reaction MoO(Cp)* → Mo(Cp)* + O* on Mo(110) by harmonic transition-state theory on rev-vdW-DF2 (remark: this method missed its lab check on barriers; the barrier may be too low, as DFT didn't follow the whole path) → log10 of the forward rate constant in s⁻¹ (200 °C) 7.0, log10 of the forward rate constant in s⁻¹ (300 °C) 7.9, log10 of the forward rate constant in s⁻¹ (400 °C) 8.6, log10 of the backward rate constant in s⁻¹ (300 °C, per site at unit coverages) 6.8
reaction Cu(hfac)(vtms)* → Cu(CF3C(O)CC(CF3)O)(vtms)* + H* on Al-terminated θ-CuAl2(001), hfac: hexafluoroacetylacetonate, vtms: vinyltrimethylsilane, SiC5H12 by harmonic transition-state theory on rev-vdW-DF2 (remark: this method missed its lab check on barriers; it probably has a faster way to split) → log10 of the forward rate constant in s⁻¹ (200 °C) -3.1, log10 of the forward rate constant in s⁻¹ (300 °C) -0.3, log10 of the forward rate constant in s⁻¹ (400 °C) 1.7, log10 of the backward rate constant in s⁻¹ (300 °C, per site at unit coverages) 2.0, log10 of the reaction probability per collision from the gas (300 °C) 0.0
the reaction IrO2* → IrO* + O* on Ir(111) by harmonic transition-state theory on r²SCAN+rVV10//rev-vdW-DF2 (remark: the same calculation in rev-vdW-DF2 missed its lab check on barriers) → log10 of the forward rate constant in s⁻¹ (200 °C) 5.6, log10 of the forward rate constant in s⁻¹ (300 °C) 6.8, log10 of the forward rate constant in s⁻¹ (400 °C) 7.7, log10 of the backward rate constant in s⁻¹ (300 °C, per site at unit coverages) 3.0
dissociation of adsorbed C₂H₄ into adsorbed CH₂CH and H on the N/Ti-terminated TiN(100) surface by harmonic transition-state theory on r²SCAN+rVV10//rev-vdW-DF2 (remark: the same calculation in rev-vdW-DF2 missed its lab check on barriers) → log10 of the forward rate constant in s⁻¹ (200 °C) -1.3, log10 of the forward rate constant in s⁻¹ (300 °C) 1.1, log10 of the forward rate constant in s⁻¹ (400 °C) 2.8, log10 of the backward rate constant in s⁻¹ (300 °C, per site at unit coverages) 6.7, log10 of the reaction probability per collision from the gas (300 °C) -10.0
loss of the CH₂C(CH)CH₂ ligand from Ru(CH₂C(CH)CH₂)* to the Ru(0001) surface, leaving Ru* by harmonic transition-state theory on r²SCAN+rVV10//rev-vdW-DF2 (remark: the same calculation in rev-vdW-DF2 missed its lab check on barriers) → log10 of the forward rate constant in s⁻¹ (200 °C) 5.0, log10 of the forward rate constant in s⁻¹ (300 °C) 6.4, log10 of the forward rate constant in s⁻¹ (400 °C) 7.4, log10 of the backward rate constant in s⁻¹ (300 °C, per site at unit coverages) 8.4
H loss from SiH₂I₂* to give SiHI₂* and H* on Si-terminated C49-TiSi₂(021) (a axis shortest, b axis longest) by harmonic transition-state theory on r²SCAN+rVV10//rev-vdW-DF2 (remark: the same calculation in rev-vdW-DF2 missed its lab check on barriers; it probably has a faster way to split; the saddle is mainly another motion than the bond's breaking; further bonds break past the saddle) → log10 of the forward rate constant in s⁻¹ (200 °C) 10.5, log10 of the forward rate constant in s⁻¹ (300 °C) 10.8, log10 of the forward rate constant in s⁻¹ (400 °C) 11.0, log10 of the reaction probability per collision from the gas (300 °C) -2.1
elementary step SiH₃N(CH₃)₂* → N(CH₃)₂* + SiH₃* on Ni-terminated δ-phase Ni₂Si(100) (b < a < c setting) by harmonic transition-state theory on rev-vdW-DF2 (remark: this method missed its lab check on barriers; it probably has a faster way to split) → log10 of the forward rate constant in s⁻¹ (200 °C) 3.4, log10 of the forward rate constant in s⁻¹ (300 °C) 5.1, log10 of the forward rate constant in s⁻¹ (400 °C) 6.3, log10 of the backward rate constant in s⁻¹ (300 °C, per site at unit coverages) 2.7, log10 of the reaction probability per collision from the gas (300 °C) 0.0
*SiH₃N(CH₃)₂ → *SiH₂N(CH₃)₂ + *H on t-WSi₂(112) (tetragonal phase, Si-terminated) by harmonic transition-state theory on r²SCAN+rVV10//rev-vdW-DF2 (remark: the same calculation in rev-vdW-DF2 missed its lab check on barriers; the saddle has no imaginary mode on a rigid slab) → log10 of the forward rate constant in s⁻¹ (200 °C) 8.4, log10 of the forward rate constant in s⁻¹ (300 °C) 9.0, log10 of the forward rate constant in s⁻¹ (400 °C) 9.4, log10 of the backward rate constant in s⁻¹ (300 °C, per site at unit coverages) -1.2, log10 of the reaction probability per collision from the gas (300 °C) 0.0
dissociation of adsorbed AlCl₂I into adsorbed AlClI and Cl on the Al/Ni-terminated NiAl(110) surface by harmonic transition-state theory on RPBE//rev-vdW-DF2 (remark: a pose with a barely broken bond is lower) → log10 of the forward rate constant in s⁻¹ (200 °C) 8.0, log10 of the forward rate constant in s⁻¹ (300 °C) 8.9, log10 of the forward rate constant in s⁻¹ (400 °C) 9.4
the reaction Rh(hfac)(CO)2* + O* → Rh(CO)2* + CF3C(O)2CHC(CF3)O* on Rh(111), hfac: hexafluoroacetylacetonate by harmonic transition-state theory on RPBE//rev-vdW-DF2 (remark: the saddle is only one stage's, and another may be higher; DFT didn't follow the whole path) → log10 of the forward rate constant in s⁻¹ (200 °C, per site at unit coverages) -1.2, log10 of the forward rate constant in s⁻¹ (300 °C, per site at unit coverages) 1.2, log10 of the forward rate constant in s⁻¹ (400 °C, per site at unit coverages) 2.8, log10 of the backward rate constant in s⁻¹ (300 °C, per site at unit coverages) 8.3
surface reaction RuCl(CO)_ads → RuCl_ads + CO_ads on RuAl(100), Al termination by harmonic transition-state theory on RPBE//rev-vdW-DF2 → log10 of the forward rate constant in s⁻¹ (200 °C) -4.9, log10 of the forward rate constant in s⁻¹ (300 °C) -1.8, log10 of the forward rate constant in s⁻¹ (400 °C) 0.3, log10 of the backward rate constant in s⁻¹ (300 °C, per site at unit coverages) 6.3
the reaction Al(N(CH3)2)Cl2* → AlCl2* + N(CH3)2* on Al-terminated Al3Ta(110) by harmonic transition-state theory on rev-vdW-DF2 (remark: this method missed its lab check on barriers) → log10 of the forward rate constant in s⁻¹ (200 °C) 1.6, log10 of the forward rate constant in s⁻¹ (300 °C) 3.7, log10 of the forward rate constant in s⁻¹ (400 °C) 5.2, log10 of the backward rate constant in s⁻¹ (300 °C, per site at unit coverages) 8.5, log10 of the reaction probability per collision from the gas (300 °C) 0.0
reaction AlH(CH₃)₂* + RhCl(PF₃)₂* → AlH(CH₃)₂Cl* + Rh(PF₃)₂* on the Al/Rh-terminated RhAl(110) surface by harmonic transition-state theory on r²SCAN+rVV10//rev-vdW-DF2 (remark: the same calculation in rev-vdW-DF2 missed its lab check on barriers; a bond is so stretched that an adsorbate may be little more than its pieces; the barrier may be far too high, as the path may not begin at the reactant's lowest pose; only an estimate, as no saddle converged) → log10 of the forward rate constant in s⁻¹ (200 °C, per site at unit coverages) -5.4, log10 of the forward rate constant in s⁻¹ (300 °C, per site at unit coverages) -2.5, log10 of the forward rate constant in s⁻¹ (400 °C, per site at unit coverages) -0.5, log10 of the backward rate constant in s⁻¹ (300 °C, per site at unit coverages) -9.9
TiF₂(ads) → TiF(ads) + F(ads) on Al-terminated γ-TiAl(110) by harmonic transition-state theory on RPBE//rev-vdW-DF2 (remark: may include the slab's own magnetism) → log10 of the forward rate constant in s⁻¹ (200 °C) 1.3, log10 of the forward rate constant in s⁻¹ (300 °C) 3.4, log10 of the forward rate constant in s⁻¹ (400 °C) 4.8, log10 of the backward rate constant in s⁻¹ (300 °C, per site at unit coverages) 8.8
cleavage of hydrogen from surface-bound CH₃CH₂CH₂, with CH₃CH₂CH and H both staying adsorbed, on Mo₃Si(110) terminated by silicon by harmonic transition-state theory on r²SCAN+rVV10//rev-vdW-DF2 (remark: the same calculation in rev-vdW-DF2 missed its lab check on barriers) → log10 of the forward rate constant in s⁻¹ (200 °C) 3.9, log10 of the forward rate constant in s⁻¹ (300 °C) 5.5, log10 of the forward rate constant in s⁻¹ (400 °C) 6.7, log10 of the backward rate constant in s⁻¹ (300 °C, per site at unit coverages) 10.9
elementary step CH₂NH* + * → CH₂N* + H* on Cu(111) by harmonic transition-state theory on rev-vdW-DF2 (remark: this method missed its lab check on barriers) → log10 of the forward rate constant in s⁻¹ (200 °C) 0.6, log10 of the forward rate constant in s⁻¹ (300 °C) 2.7, log10 of the forward rate constant in s⁻¹ (400 °C) 4.2, log10 of the backward rate constant in s⁻¹ (300 °C, per site at unit coverages) 3.9, log10 of the reaction probability per collision from the gas (300 °C) -7.2
SiClCH₃* dissociation into CH₃* + SiCl* on the silicon-terminated (210) surface of TiSi (b < c < a setting) by harmonic transition-state theory on r²SCAN+rVV10//rev-vdW-DF2 (remark: the same calculation in rev-vdW-DF2 missed its lab check on barriers) → log10 of the forward rate constant in s⁻¹ (200 °C) -1.8, log10 of the forward rate constant in s⁻¹ (300 °C) 0.8, log10 of the forward rate constant in s⁻¹ (400 °C) 2.6, log10 of the backward rate constant in s⁻¹ (300 °C, per site at unit coverages) 8.3
elementary step CH₃CH(CH₃)OH* + * → CH₃CH(CH₃)O* + H* on Ni(111) by harmonic transition-state theory on rev-vdW-DF2 (remark: this method missed its lab check on barriers) → log10 of the forward rate constant in s⁻¹ (200 °C) 5.9, log10 of the forward rate constant in s⁻¹ (300 °C) 7.2, log10 of the forward rate constant in s⁻¹ (400 °C) 8.1, log10 of the backward rate constant in s⁻¹ (300 °C, per site at unit coverages) 1.2, log10 of the reaction probability per collision from the gas (300 °C) -3.5
*SiH₂Cl → *SiHCl + *H on t-MoSi₂(112) (tetragonal phase, Si-terminated) by harmonic transition-state theory on optB88-vdW//rev-vdW-DF2 (remark: the same calculation in rev-vdW-DF2 missed its lab check on barriers; no saddle, as the path falls straight to the products) → log10 of the forward rate constant in s⁻¹ (200 °C) 6.6, log10 of the forward rate constant in s⁻¹ (300 °C) 7.5, log10 of the forward rate constant in s⁻¹ (400 °C) 8.2, log10 of the backward rate constant in s⁻¹ (300 °C, per site at unit coverages) 5.7
reaction Rh(Me-amd)* → Rh(CH3NC(CH2)NCH3)* + H* on Si-terminated MnP-type RhSi(011) (axes b < a < c), Me-amd: N,N'-dimethylacetamidinate by harmonic transition-state theory on r²SCAN+rVV10//rev-vdW-DF2 (remark: the same calculation in rev-vdW-DF2 missed its lab check on barriers) → log10 of the forward rate constant in s⁻¹ (200 °C) -1.8, log10 of the forward rate constant in s⁻¹ (300 °C) 0.5, log10 of the forward rate constant in s⁻¹ (400 °C) 2.2, log10 of the backward rate constant in s⁻¹ (300 °C, per site at unit coverages) 1.9
the reaction Mo(N(CH3)2)* + H* → Mo* + HN(CH3)2* on Si-terminated Mo5Si3(110) by harmonic transition-state theory on rev-vdW-DF2 (remark: this method missed its lab check on barriers; only an estimate, as no saddle converged) → log10 of the forward rate constant in s⁻¹ (200 °C, per site at unit coverages) -5.4, log10 of the forward rate constant in s⁻¹ (300 °C, per site at unit coverages) -2.1, log10 of the forward rate constant in s⁻¹ (400 °C, per site at unit coverages) 0.2, log10 of the backward rate constant in s⁻¹ (300 °C, per site at unit coverages) 10.3
the reaction CHCC* → CH* + C2* on Si-terminated CoSi2(111) precovered with 8.1 O per nm², 1.12 nm² cell by harmonic transition-state theory on r²SCAN+rVV10//rev-vdW-DF2 (remark: the same calculation in rev-vdW-DF2 missed its lab check on clean surfaces' barriers; the surface itself rearranges; the layer rearranges into a lower form than its reference; an adsorbed state may be short-lived; the layer has a lower arrangement that the search missed; the barrier may be too high, as the path starts above the reactants' lowest state; counts from the reactant's rearranged layer; the top may be too high, as its layer is in a higher form than the reactant's; the search may have missed a lower arrangement of the layer; may include a further rebuilding of the surface) → log10 of the forward rate constant in s⁻¹ (200 °C) -9.4, log10 of the forward rate constant in s⁻¹ (300 °C) -5.5, log10 of the forward rate constant in s⁻¹ (400 °C) -2.8, log10 of the backward rate constant in s⁻¹ (300 °C, per site at unit coverages) 9.1
Al(CH₃)₂(a) + WF₆(a) → Al(CH₃)₂F(a) + WF₅(a) on a W(110) surface by harmonic transition-state theory on RPBE//rev-vdW-DF2 (remark: an adsorbed state has a lower form, perhaps behind a barrier; only an estimate, as no saddle converged) → log10 of the forward rate constant in s⁻¹ (200 °C, per site at unit coverages) 5.1, log10 of the forward rate constant in s⁻¹ (300 °C, per site at unit coverages) 6.2, log10 of the forward rate constant in s⁻¹ (400 °C, per site at unit coverages) 6.9
reaction TaH3Cp2* + H* → TaH2Cp2* + H2* on Si-terminated TaSi2(10-12) by harmonic transition-state theory on rev-vdW-DF2 (remark: this method missed its lab check on barriers) → log10 of the forward rate constant in s⁻¹ (200 °C, per site at unit coverages) 3.2, log10 of the forward rate constant in s⁻¹ (300 °C, per site at unit coverages) 4.9, log10 of the forward rate constant in s⁻¹ (400 °C, per site at unit coverages) 6.1, log10 of the backward rate constant in s⁻¹ (300 °C, per site at unit coverages) -1.1